{"formula": "Ge (Fd-3m) with In on 1.85% of the Ge sites (8.1×10²⁰ cm⁻³)", "case": "periodic array of neutral dopants, at the undoped r2SCAN lattice, site symmetry -43m", "xc": "r²SCAN", "remark": "not checked against measurements", "⟨d_NN⟩ around In [Å]": 2.549, "off-site displacement of the indium atom [Å]": 0.00, "avg. NN bond length of the replaced host atom (undoped) [Å]": 2.458}
{"formula": "In-doped Si (Fd-3m, 2.3×10²⁰ cm⁻³, 0.463 at.% substitutional In)", "case": "periodic array of neutral dopants, at the undoped r2SCAN lattice, site symmetry -43m", "xc": "r²SCAN", "remark": "not checked against measurements", "⟨d_NN⟩ around In [Å]": 2.523, "off-site displacement of the indium atom [Å]": 0.00, "avg. NN bond length of the replaced host atom (undoped) [Å]": 2.357}
{"formula": "Si3Ge:In (P-4m2, 4.17% of Si sites, [In] = 1.5×10²¹ cm⁻³)", "case": "ordered alloy, periodic array of neutral dopants, site beside 2 Si and 2 Ge, at the undoped r2SCAN lattice, site symmetry mm2", "xc": "r²SCAN", "remark": "not checked against measurements; another form is close in energy, and other methods may prefer it", "⟨d_NN⟩ around In [Å]": 2.536, "smallest interatomic separation between In and its nearest neighbors (NN) [Å]": 2.520, "longest first-neighbour distance around the indium atom [Å]": 2.552, "off-site displacement of the indium atom [Å]": 0.02, "avg. NN bond length of the replaced host atom (undoped) [Å]": 2.379, "average relative change in lattice parameter for an unconstrained cell [%]": 0.589}
{"formula": "Si3Ge:In (P-4m2, [In] = 7.5×10²⁰ cm⁻³, 2.08% of Si sites)", "case": "ordered alloy, periodic array of neutral dopants, site beside 2 Si and 2 Ge, at the undoped r2SCAN lattice, site symmetry mm2", "xc": "r²SCAN", "remark": "not checked against measurements; another form is close in energy, and other methods may prefer it", "⟨d_NN⟩ around In [Å]": 2.542, "smallest interatomic separation between In and its nearest neighbors (NN) [Å]": 2.521, "longest first-neighbour distance around the indium atom [Å]": 2.562, "off-site displacement of the indium atom [Å]": 0.03, "avg. NN bond length of the replaced host atom (undoped) [Å]": 2.379, "average relative change in lattice parameter for an unconstrained cell [%]": 0.295}
{"formula": "β-phase Ga2O3 (C2/m) at a doping level of 3.2×10²¹ cm⁻³ (In substituting for 8.33% of the Ga atoms)", "case": "periodic array of neutral dopants, site beside 6 O, at the undoped r2SCAN lattice, site symmetry m", "xc": "r²SCAN", "remark": "not checked against measurements", "⟨d_NN⟩ around In [Å]": 2.125, "smallest interatomic separation between In and its nearest neighbors (NN) [Å]": 2.062, "longest first-neighbour distance around the indium atom [Å]": 2.185, "off-site displacement of the indium atom [Å]": 0.06, "avg. NN bond length of the replaced host atom (undoped) [Å]": 1.998}
{"formula": "In-doped 3C-SiC (F-43m, 7.6×10²⁰ cm⁻³, 1.56% of C sites substituted)", "case": "periodic array of neutral dopants, at the undoped r2SCAN lattice, site symmetry -43m", "xc": "r²SCAN", "remark": "not checked against measurements", "⟨d_NN⟩ around In [Å]": 2.282, "off-site displacement of the indium atom [Å]": 0.00, "supercell magnetic moment per dopant atom [μB]": 1.06, "avg. NN bond length of the replaced host atom (undoped) [Å]": 1.887}
{"formula": "3C-SiC (F-43m) with In on 3.7% of the C sites (1.8×10²¹ cm⁻³)", "case": "periodic array of neutral dopants, at the undoped r2SCAN lattice, site symmetry -43m", "xc": "r²SCAN", "remark": "not checked against measurements", "⟨d_NN⟩ around In [Å]": 2.264, "off-site displacement of the indium atom [Å]": 0.00, "supercell magnetic moment per dopant atom [μB]": 0.10, "avg. NN bond length of the replaced host atom (undoped) [Å]": 1.887}